First-principles data

Compound, Case, Method, Remark, Result
alpha-Al2O3, "carbon atom occupying an aluminum lattice site next to a lanthanum atom occupying an aluminum lattice site, lowest formation energy configuration for each q", HSE06 hybrid DFT, the supercell may bias an open shell's anisotropy; not checked against measurements, "ΔE^f (q = 0, hydrostatic, ΔV/V0 = -1.5%) 480 meV; ΔE^f (q = 0, hydrostatic, ΔV/V0 = +1.5%) -480 meV; E_form(ε_biax = -2%) − E_form(ε_biax = 0), (001) plane, q = 0 1390 meV; E_form(ε_biax = +2%) − E_form(ε_biax = 0), (001) plane, q = 0 -1387 meV; change in defect formation energy at -1% strain under uniaxial stress along [100] for charge state 0, most favorable orientation 174 meV; change in defect formation energy at +1% strain under uniaxial stress along [100] for charge state 0, most favorable orientation -352 meV"
Si(100)-(2×1) slab with one OH at the same end of every dimer in a row and one H at the opposite end, "Hf atom (in C16H41HfN4; bonded to 4 N, and to O of the surface) of reacted Hf(NEt2)4 (turned into C16H41HfN4 (with H from the slab, on O)), adsorbate coverage of 0.42 per nm²", HSE06 ΔSCF on r²SCAN+rVV10 geometries, "not checked against measurements; the surface is metastable, as it has a lower form; other products may be lower; less sure for a transition metal in a compound", core-level Hf 4f7/2 binding-energy shift (relative to Hf bonded to 4 N in gaseous Hf(NEt2)4) 0.13 eV